DFT results

Q: What does r²SCAN+rVV10 give for AuCl (I41/amd)?
A: The magnetic moment is 0.00 μB/atom.

Task: estimate the r²SCAN0 result for high-pressure clinoenstatite (MgSiO3) (C2/c).
Answer: magnetic moment 0.00 μB/atom

Q: What does DFT (r2SCAN) give for MnSc2CrO6 (P21/c)?
A: The magnetic moment is 0.00 μB/atom.

Task: estimate the DFT (r2SCAN) result for KRa2IO6 (R-3).
Answer: magnetic moment 0.00 μB/atom

Q: What does DFT (r2SCAN) give for Rb2O2 (P42/mnm)?
A: The magnetic moment is 0.00 μB/atom.

Q: What does HSE06+D3 give for Bi2O3 (P31c)?
A: The magnetic moment is 0.00 μB/atom.

Task: estimate the r²SCAN+rVV10 result for GdBiI6 (P-31c).
Answer: magnetic moment 0.88 μB/atom

Task: estimate the DFT (r2SCAN) result for BaNi6Sb2 (Cmcm).
Answer: magnetic moment 0.22 μB/atom

Q: What does DFT (PBE) give for KNa5O3 (P3m1)?
A: The magnetic moment is 0.00 μB/atom.

Q: What does optB86b-vdW give for HgSe6Br2 (C2/m)?
A: The magnetic moment is 0.00 μB/atom.

Q: What does DFT (r2SCAN) give for CsZn3Sn3Cl13 (P63)?
A: The magnetic moment is 0.00 μB/atom.

Q: What does r²SCAN+U give for CsCoBr3 (P63/mmc)?
A: The magnetic moment is 0.00 μB/atom.

Q: What does r²SCAN+rVV10 give for NaBiCu2O4 (P4/mmm)?
A: The magnetic moment is 0.00 μB/atom.

Q: What does DFT (r2SCAN) give for Na3PdSb (P213)?
A: The magnetic moment is 0.00 μB/atom.

Task: estimate the r²SCAN+rVV10 result for KVO2(OH) (Pm).
Answer: magnetic moment 0.00 μB/atom

Q: What does DFT (r2SCAN) give for In3Ta5O17 (P-1)?
A: The magnetic moment is 0.00 μB/atom.

Q: What does DFT (r2SCAN) give for Mg3NbGa3 (R-3m)?
A: The magnetic moment is 0.00 μB/atom.

Task: estimate the DFT (r2SCAN) result for Ba2TeCl3 (I4/mmm).
Answer: magnetic moment 0.00 μB/atom

Task: estimate the DFT (r2SCAN) result for AuCd (P31m).
Answer: magnetic moment 0.00 μB/atom

Q: What does hybrid DFT (HSE06) give for CsMgBr3 (P63/mmc)?
A: The magnetic moment is 0.00 μB/atom.

Task: estimate the DFT (r2SCAN) result for Li2MnN2 (P-4m2) (remark: the magnetic order is undecided).
Answer: magnetic moment 0.00 μB/atom

Task: estimate the DFT (r2SCAN) result for Fe3Be2Ge (P-3m1).
Answer: magnetic moment 1.16 μB/atom

Task: estimate the r²SCAN+U result for Cs3MnFe2O6 (I-42d).
Answer: magnetic moment 0.00 μB/atom

Q: What does DFT (PBE) give for LiYbH3 (Pm-3m)?
A: The magnetic moment is 0.00 μB/atom.

Q: What does r²SCAN+U give for Cd2Ni3F15 (P1) (remark: the magnetic order is undecided)?
A: The magnetic moment is 0.05 μB/atom.

Task: estimate the DFT (r2SCAN) result for VFeH (Pmma).
Answer: magnetic moment 0.00 μB/atom

Task: estimate the r²SCAN+U result for Mg2Fe2O5 (Cmcm).
Answer: magnetic moment 0.00 μB/atom

Task: estimate the DFT (r2SCAN) result for BaCoO3 (R-3m).
Answer: magnetic moment 0.40 μB/atom

Q: What does DFT (r2SCAN) give for LuMo2Al4 (I4/mmm)?
A: The magnetic moment is 0.00 μB/atom.

Task: estimate the DFT (r2SCAN) result for Ba2LaTaO6 (Fm-3m).
Answer: magnetic moment 0.00 μB/atom

Q: What does DFT (r2SCAN) give for NaZnAlAs2 (P3m1)?
A: The magnetic moment is 0.00 μB/atom.

Q: What does hybrid DFT (HSE06) give for MgPuO2(OH)4·2H2O (I4)?
A: The magnetic moment is 0.11 μB/atom.